Calculated properties

With r2SCANh, we obtain for Bi₃CuO₆ (No. 10) a formation energy per atom of -1.03 eV atom⁻¹.

Calculations on Cs₂SnWN₄ (No. 44) with r2SCAN+rVV10 yield a V/N of 25.6 A^3/atom.

Calculations on a (110)-oriented surface of Zn₃SbTe₂ (No. 36) with r2SCAN+rVV10 yield a γ_surf of 0.37 J m⁻².

Calculations on MgV₂F₁₂ (No. 147) with r2SCAN+U+rVV10 yield a density of 3.28 g/cm3 and a formation energy with respect to competing phases of -24 meV atom⁻¹.

Calculations on Cs₂LiAlAsP (No. 55) with r2SCAN+rVV10 yield a density of 4.08 g/cm3 and an energy of cohesion of 3.05 eV atom⁻¹.

Calculations on SnSiO₄ (No. 141) with r2SCAN+rVV10 yield a formation energy per atom of -2.38 eV atom⁻¹.

Calculations on CeThO₄ (No. 164) with HSE06 hybrid DFT yield a computed E_g^dir of 2.78 eV.

Calculations on AuReN2 (R-3m) with r2SCAN meta-GGA yield an elastic shear modulus of 98 GPa and a Young's modulus E of 260 GPa.

With r2SCAN meta-GGA, we obtain for Er₈Os₅Cu₃ (No. 221) an elastic shear modulus of 58 GPa and a Young's modulus E of 151 GPa.

With DFT (PBEsol), we obtain for La₄Au₉Ga₂₄ (No. 12) a magnetization M of 0.00 μB/atom.

Calculations on CdHfO₃ (No. 148) with G0W0 with spin-orbit coupling yield a computed VBM–CBM gap of 4.94 eV.

With DFT (PBEsol), we obtain for a (100)-oriented surface of Al₄GeP₃ (No. 115) a γ_surf of 0.89 J m⁻².

With HSE06 hybrid DFT, we obtain for Al₂V₄O₉ (No. 165) a computed VBM–CBM gap of 2.38 eV.

Experimentally, CuInSe2 (I-42d) has a cohesive energy of 3.239 eV per atom (mass spectrometry). Experimentally, CuInSe2 (chalcopyrite, I-42d) has a density of 5.65 g/cm³. Calculations on CuInSe2 (P4/m) with r2SCAN+rVV10 yield a density of 4.98 g/cm3, a formation energy with respect to competing phases of 98 meV atom⁻¹ and an energy of cohesion of 3.48 eV atom⁻¹.

Calculations on Li₂Y₁₄SnSi₁₅ (No. 25) with r2SCAN meta-GGA (remark: with most of the surface rearranged) yield an elongation of the Wulff shape of 1.12, a flatness of the Wulff construction of 13.14, a Wulff area fraction of the main facet family of 87 %, an area-weighted mean surface energy from the Wulff construction of 0.21 J m⁻² and a Wadell sphericity of the Wulff polyhedron of 0.37.

Calculations on KFe₄B₄ (No. 86) with r2SCAN meta-GGA yield a V/N of 11.1 A^3/atom.

With r2SCAN meta-GGA, we obtain for Tl₂WO₆ (No. 13) a V/N of 13.1 A^3/atom.

Calculations on a (110)-oriented surface of Pd₄TlSb₁₂ (No. 204) with r2SCAN meta-GGA yield a γ_surf of 0.48 J m⁻².

With DD-r2SCANH with spin-orbit coupling, we obtain for Ba₃Mo₂O₆N₂ (No. 166) a computed VBM–CBM gap of 5.37 eV.

With HSE06 hybrid DFT, we obtain for MgHgSeS (No. 160) a computed E_g^dir of 1.24 eV.

With r2SCAN meta-GGA, we obtain for SrIr₃O₆ (No. 12) a bulk modulus of 108 GPa.

With r2SCAN meta-GGA, we obtain for a (101̄)-oriented surface of Y₄GaO₆(AsO₄) (No. 9) a γ_surf of 1.16 J m⁻².

Calculations on Cs₂Zn₂₅Te₂₆ (No. 115) with HSE06 hybrid DFT yield a computed E_g^dir of 1.72 eV.

Calculations on Ta₂NbO₄(PO₄)₂F (No. 14) with r2SCAN+rVV10 yield a computed VBM–CBM gap of 3.29 eV.